Q: What does DFT (PBEsol) give for one Ag atom adsorbed on F-covered TiN(111) (1 ML F at the positions of the next N plane) (unreacted adsorbed state) (remark: the same calculation in r2SCAN+rVV10 missed its lab check; an idealized termination)?
A: The adatom adsorption energy vs. free atom, sign chosen so that positive means bound is 0.04 eV.